Ir$_2$Pt [Cmcm, orthorhombic], Zn$_{\mathrm{Pt}}$, 1 of 12 replaced by PET-OMat-S (machine-learned potential) -> ΔE$_{sub}$ -0.49 eV